{"compound": "D0a TaNi3", "method": "r²SCAN", "ρλ along the worst axis [×10⁻¹⁶ Ω m²]": 24.8}
{"compound": "HoNiBi", "space_group": "F-43m", "method": "r²SCAN", "heat of formation [eV atom⁻¹]": -0.77}
{"compound": "Ca1 Ni1 Sn2", "space_group": "P2_1/m, no. 11", "method": "r²SCAN", "electric field gradient Vzz at Ca [×10²¹ V/m²]": 1.29, "η of the EFG at Ca": 0.29, "absolute value of the nuclear quadrupole coupling constant of calcium [MHz]": 1.28, "highest zero-field quadrupole resonance frequency of the Ca nuclei [MHz]": 0.271, "electric field gradient Vzz at Ni [×10²¹ V/m²]": -2.10, "η of the EFG at Ni": 0.44}
{"compound": "Ni2 Te3 Y1", "space_group": "P2_1/m, no. 11", "method": "r²SCAN", "dNN(Ni–Te) [angstrom]": 2.48, "dNN(Y–Ni) [angstrom]": 2.98}
{"compound": "Cr2 O8 Pa1 Tl1", "space_group": "C2/m, no. 12", "method": "r²SCAN", "hole mass along the b-axis [m_0]": 1.5, "effective mass of holes at 3° to the a-axis [m_0]": 3.2, "effective mass of holes at 3° to the ab-plane normal [m_0]": 27}
{"compound": "F8 Mn1 Na6", "space_group": "Fm-3m, no. 225", "method": "r2SCAN+U", "dNN(Mn–F) [angstrom]": 2.11, "dNN(Na–F) [angstrom]": 2.31}
{"compound": "FrMnCmSe3", "space_group": "Cmcm", "method": "r2SCAN+rVV10", "energy offset ΔE to the next same-spin valence band [eV]": 0.00}
{"compound": "Al7 Cu5 Zr1", "space_group": "Imm2, no. 44", "method": "r²SCAN", "400–700 nm absorption cross section per volume of a sphere in water in the small-particle limit [μm²/μm³]": 10, "700–1350 nm absorption cross section per volume of a sphere in water in the small-particle limit [μm²/μm³]": 4.4}
{"compound": "Sc2Rh4InGa", "space_group": "P4/mmm", "method": "r²SCAN", "heat of formation [eV atom⁻¹]": -0.97}
{"compound": "Ba2 Ca1 Cu1 F14 Sb2", "space_group": "C2/c, no. 15", "method": "r²SCAN", "dNN(Cu–F) [angstrom]": 1.87, "dNN(Sb–F) [angstrom]": 2.03, "dNN(Ca–F) [angstrom]": 2.28, "dNN(Ba–F) [angstrom]": 2.62}
{"compound": "Mo1 Ni1 Pd4", "space_group": "P2/m, no. 10", "method": "r²SCAN", "Bader partial charge averaged over Mo sites [e]": 0.81, "Bader partial charge averaged over Ni sites [e]": 0.00, "Bader partial charge averaged over Pd sites [e]": -0.20}
{"compound": "CoMoO3(SeO3)·H2O", "space_group": "P-1, no. 2", "method": "r2SCAN+U", "Bader partial charge averaged over Co sites [e]": 1.51, "Bader partial charge averaged over Mo sites [e]": 2.83, "Bader partial charge averaged over H sites [e]": 0.66, "Bader partial charge averaged over Se sites [e]": 2.10, "Bader partial charge averaged over O sites [e]": -1.11}